First-principles data

[RPBE ΔSCF on r²SCAN+rVV10 geometries] bare TiN(100), surface Ti atom (bonded to 5 N, and to C of the adsorbate; 0.1 Å above the adsorbate-free surface's top heavy atom) beside intact adsorbed pyridine, coverage 0.86 per nm² (remark: its lab check passed, but had no case like this): Ti 2p3/2 binding energy shift relative to the substrate peak = 0.19 eV
[PBEsol ΔSCF on r²SCAN+rVV10 geometries] bare C54-TiSi2(001), surface Ti atom (bonded to 7 Si, and to Cl of the adsorbate; level with the adsorbate-free surface's top heavy atom) beside adsorbed atomic Cl, coverage 0.64 per nm² (remark: its lab check passed, but had no case like this; the thin slab distorts; the surface is metastable, as it has a lower form; includes a rearrangement of the slab; a bond of the surface opens): Ti 2p3/2 binding energy shift relative to the substrate peak = 0.56 eV